| Compound | System | Functional | Remark | Smallest bond length d(Ti–N) [angstrom] | Longest Ti–N bond length [angstrom] | Minimum adsorbate–substrate bond length d(Ti–Cu) [angstrom] | Largest Ti(adsorbate)–Cu(surface) bond distance [angstrom] | Height h above the top non-H atom of the adsorbate-free slab [angstrom] |
|---|---|---|---|---|---|---|---|---|
| clean Cu(100) surface | Ti atom (in C6H18N3Ti; bonded to 3 N, and to 3 Cu of the surface) of the adsorbed product of the step Ti(NMe2)4 → Ti(NMe2)3* + NMe2*, coverage = 0.99/nm2 | r²SCAN+rVV10 | the product may have lower forms | 1.90 | 1.99 | 2.71 | 3.10 | 2.3 |